Computed values

orthorhombic IrNiSi2 (iridium nickel silicide) in Pmn2_1, (100) surface plane, 3.5 Å slab | LDA | work function: 4.8 eV
thortveitite-type indium digermanate in C2/m | r²SCAN | calculated energy band gap: 2.7 eV; vs expt.: band gap 4.43 eV
tetragonal LaRhGe3 (lanthanum rhodium germanide) in I4mm | PBEsol | volume: 19 Å³/atom
hexagonal magnesium tin nitride (MgSnN2) in P-6m2 | PBE | cell length a: 3.737 angstrom | unit-cell edge length c: 4.400 angstrom | ρ: 5.337 g/cm^3 | average distance from each atom to its closest neighbor: 2.158 angstrom | shortest interatomic distance: 2.158 angstrom
(11-20) α-germanium monotelluride surface in R3m, 8.5 Å slab | LDA | CBM depth below vacuum: 4.3 eV; vs expt.: GeTe (R3m): electron affinity 4.2 eV (2e+20 carriers per cm³, from Al-Al2O3-GeTe junction, tunnelling)
fcc indium metal, substitutional Ag impurity, 1 of 27 replaced | PBE+D4 | DOS within ~0.4 eV of EF: 0.451 states/eV per atom
monoclinic Zr-Ni-Zn-Al compound Zr2NiZnAl2 in C2/m | PBEsol | volume: 16 Å³/atom
trigonal Sn2SiGe3 in P3m1, Sb at the Sn position (next to 4 Sn), 1 of 12 replaced | PBE (remark: doubtful) | unit-cell edge length c: 21.23 angstrom
(11-20) trigonal B2AlAsSb2 surface in P3m1, 3.8 Å slab | HSE06+D3(BJ) | calculated energy band gap: 1.8 eV
hexagonal ZrSiC2 in P6_3mc | PBE | cell length a: 3.381 angstrom | unit-cell edge length c: 10.90 angstrom | ρ: 4.414 g/cm^3 | average distance from each atom to its closest neighbor: 1.964 angstrom | shortest interatomic distance: 1.868 angstrom
hexagonal HfMoN2 (hafnium molybdenum nitride) in P-6m2, (11-20) surface plane, 5.5 Å slab | PBE | work function: 3.5 eV
orthorhombic Ta-Ni compound TaNi3 in Pmmn | PBEsol | DOS within ~0.2 eV of EF: 0.609 states/eV per atom
(11-20) trigonal Ga3P2As surface in P3m1, 5.8 Å slab | HSE06@PBE | ionization potential (IP): 5.7 eV
rhombohedral ordered PbS0.5Se0.5 in R-3m, neutral interstitial S, 28-atom host supercell, chemical potentials taken from the elemental phases | PBE | E_f: 1.3 eV
zinc blende indium(III) antimonide, neutral In on the Sb site, 32-atom simulation cell | PBEsol | average outward displacement of the defect's nearest neighbors: -0.035 angstrom | largest displacement of a host atom: 0.035 angstrom
rhombohedral CdBe4S3Se2 in R3m | r²SCAN | cell length a: 3.643 angstrom | unit-cell edge length c: 45.81 angstrom | ρ: 3.808 g/cm^3 | average distance from each atom to its closest neighbor: 2.186 angstrom | shortest interatomic distance: 2.073 angstrom
B1 hafnium monocarbide, Zr at the Hf position, 1 of 16 replaced | LDA (remark: doubtful) | DOS within ~0.4 eV of EF: 0.143 states/eV per atom
(010) alpha-Bi2Pd surface in C2/m, 8.5 Å slab | r²SCAN | work function: 4.3 eV
Hf5CN4 in R-3m, neutral Hf vacancy (site 3 of 3), 30-atom cell | PBE | average outward displacement of the defect's nearest neighbors: 0.075 angstrom | largest displacement of a host atom: 0.077 angstrom
rhombohedral Ag-Au-Cu-Sn compound Ag3Au2CuSn6 in R-3 | r²SCAN | ρ: 9.205 g/cm^3 | average distance from each atom to its closest neighbor: 2.736 angstrom | cell length a: 7.481 angstrom | unit-cell edge length c: 16.68 angstrom | average bond length from Au to its 8 closest atoms: 2.814 angstrom | average bond length from Ag to its 8 closest atoms: 2.895 angstrom
(100) orthorhombic Ti-Mo-Cu compound TiMoCu2 surface in Pmn2_1, 4.4 Å slab | MACE-MPA-0 (machine-learned potential) | E_surf: 1.5 J/m²
tetragonal Ga3AsSb2 in I-4m2, neutral Sb on the Ga site (next to 4 Sb), 30-atom host supercell, chemical potentials taken from the elemental phases | PBEsol | E_f: 1.9 eV
orthorhombic lanthanum orthotantalate (LaTaO4) in Cmc2_1, (010) surface plane, 22.5 Å slab | PBE | ionization potential (IP): 6.1 eV
cubic aluminium (Al) in Fm-3m, (001) surface plane, 10.0 Å slab | MS2 | work function: 4.3 eV; vs expt.: work function 4.41 eV (fcc, (001) face)